Simulation summary

Q: What does r2SCAN give for a Hf2Se3(001) slab [Fddd, No. 70]?
A: The surface formation energy is 0.54 J/m2.

Task: estimate the r2SCAN result for a lithium oxide(11-24) slab [P6_3/mmc, No. 194] (remark: perhaps lowered by a distortion).
Answer: surface formation energy 0.24 J/m2

Q: What does PBEsol give for a RhRu3(0001) slab [P6_3/mmc, No. 194]?
A: The surface formation energy is 2.49 J/m2.

Q: What does r2SCAN give for a Ta3ZrScC5(001) slab [I4mm, No. 107]?
A: The surface formation energy is 1.53 J/m2.

Q: What does r2SCAN give for a CdAg4K2F16(101) slab [P422, No. 89] (remark: may be polar)?
A: The surface formation energy is 0.40 J/m2.

Q: What does r2SCAN give for a Pb3Zr5O(10-11) slab [P6_3/mcm, No. 193]?
A: The surface formation energy is 1.27 J/m2.

Q: What does r2SCAN give for the (010) surface of CrB [Cmcm]?
A: The surface formation energy is 2.91 J/m2.

Task: estimate the r2SCAN result for the (0001) surface of Pt3AlO2 [P-3m1].
Answer: surface formation energy 1.42 J/m2

Q: What does PBEsol give for a cadmium polonide(10-10) slab [P6_3mc, No. 186]?
A: The surface formation energy is 0.18 J/m2.

Task: estimate the r2SCAN result for a Ga6CdGeAs8(010) slab [Imm2, No. 44].
Answer: surface formation energy 0.61 J/m2

Task: estimate the r2SCAN result for the (001) surface of CaHg3As6O18Br2 [P1].
Answer: surface formation energy 0.02 J/m2

Q: What does r2SCAN give for a scandium(III) sulfide(001) slab [Fddd, No. 70]?
A: The surface formation energy is 0.59 J/m2.

Task: estimate the r2SCAN+rVV10 result for a Rb3SbTe4(021) slab [Pnma, No. 62].
Answer: surface formation energy 0.27 J/m2

Q: What does r2SCAN give for a Mn3VC(001) slab [P4/mmm, No. 123]?
A: The surface formation energy is 1.83 J/m2.

Q: What does r2SCAN give for a Fr3TeO3At(0001) slab [P3, No. 143]?
A: The surface formation energy is 0.15 J/m2.

Task: estimate the r2SCAN result for the (111) surface of CeNi2 [Fd-3m] (no spin).
Answer: surface formation energy 1.53 J/m2